LAK + Landauer transport run on Mg in place of Ti at the (131) twin boundary in C54-phase TiSi2, areal solute density 2.74 atoms/nm², lattice parameters ordered a < b < c (remark: the same calculation in r2SCAN missed its lab check on pure metals' clean boundaries; may not be converged) finished: solute-induced increase in specific grain boundary resistance = 0.13 fΩ m², RA product = 2.04 fΩ m², R̄ = 56.2 %, ballistic Landauer conductance per unit area = 0.2753 ×10¹⁵ S/m²
r2SCAN run on bixbyite In2O3 (Ia-3), Al on In's site next to Mo on In's site, charge +3, C1 symmetry, local vibrational mode: the 3rd highest of 3 found about its light atoms, mostly of atoms other than the defect's Al, in a phonon gap (remark: the structure may be metastable in r2SCAN; further local modes may be missing; may lie within the host's longitudinal optical band) finished: fraction of the mode's kinetic energy on one O atom 1.86 Å from the defect Al atom = 0.10, fraction of the mode's kinetic energy on one O atom 1.98 Å from the defect Al atom = 0.10, fraction of the mode's kinetic energy on one O atom 1.96 Å from the defect Al atom = 0.09, squared amplitude of the normalized mass-weighted eigenvector on an O atom close to the defect = 0.07, fraction of the mode's kinetic energy on one O atom 1.94 Å from the defect Al atom = 0.06, fraction of the mode's kinetic energy on one O atom 1.95 Å from the defect Al atom = 0.05
harmonic transition-state theory on optB88-vdW//rev-vdW-DF2 run on reaction Ru(dmbd)(CO)3* → Ru(dmbd)(CO)2* + CO* on Ru(10-15) precovered with 5.9 CO per nm², 1.69 nm² cell, dmbd: 2,3-dimethylbutadiene (remark: the same calculation in rev-vdW-DF2 missed its lab check on clean surfaces' barriers; no saddle, and the path may rise further; may be too fast, as any rise to the separated fragments isn't counted) finished: lg(k_fwd/s⁻¹) at 200 °C = 10.0, lg(k_fwd/s⁻¹) at 300 °C = 10.5, lg(k_fwd/s⁻¹) at 400 °C = 10.8
r²SCAN+rVV10 run on amorphous GeSe2, reaction Ge-Se + NH3 → Ge-NH2 + H-Se of one molecule with one Ge-Se bond, at one 2.37 Å bond picked for a low transition state, with the attacked Ge bonded to 4 Se, and the leaving Se to 2 Ge at an angle of 101° to the bond (remark: barely checked against measurements; a learned potential made the glass; probably about 0.2 eV too low, to judge by coupled cluster on molecules; a higher saddle may lie on the way) finished: barrier height ΔE‡ relative to the infinitely separated molecule and glass = 0.34 eV, barrier to reaction from the molecule's energetically most favourable state beside the bond = 0.75 eV
HSE06 on r²SCAN geometries run on amorphous In-Ga-Zn oxide (In:Ga:Zn = 5:1:6), In atom (bonded to 5 O; 2.63 Å from the defect) at an O vacancy with one H 2.1 Å away (charge -1; as H on metal; the missing O was bonded to 2 In and 2 Zn; the metals nearest to the vacant site are In at 1.4 Å, Zn at 2.2 Å, Zn at 2.6 Å, Zn at 2.7 Å and In at 2.7 Å) (remark: such values missed their lab check, which had only other elements; a learned potential made the glass; the structure isn't a minimum in HSE06; it may ionize in a larger cell; metals trap two of the electrons, and in HSE06 such forms are almost never as stable as charge +1) finished: nuclear quadrupole interaction constant C_Q(¹¹⁵In) = -235 MHz
DD-PBE0 on r²SCAN geometries run on an extra Ag atom in fluorosilicate glass (SiOF) with 7% F, charge +1, Fermi level at mid-gap, mean over cells' lowest sites (remark: not checked against measurements; the glass is a bond-switching model) finished: insertion energy relative to an isolated Ag atom = -1.61 eV
r2SCAN run on amorphous In-Zn-O with In:Zn = 2:1, Zn atom (bonded to 4 O; 3.97 Å from the defect) at an O vacancy holding one H (charge +1; as H on metal; the missing O was bonded to 4 In; nearest metals In at 1.9 Å, In at 2.4 Å, In at 2.4 Å, In at 2.8 Å and Zn at 3.5 Å) (remark: such values missed their lab check; a learned potential made the glass) finished: ⁶⁷Zn quadrupolar coupling constant C_Q = -13.6 MHz, quadrupole asymmetry parameter η = 0.58
RPBE//r²SCAN+rVV10 run on otherwise H-covered Ge(001)-2×1, reaction GeCl3* + H* → GeCl2* + HCl(g) (elimination from an adsorbed fragment; the group's Cl leaves with the other site's H) at neighbouring atoms of two dimers in one row (Ge-GeCl3 and Ge-H), 2.56 nm² cell (remark: not checked against measurements; its electronic state is in doubt) finished: reaction barrier = 1.75 eV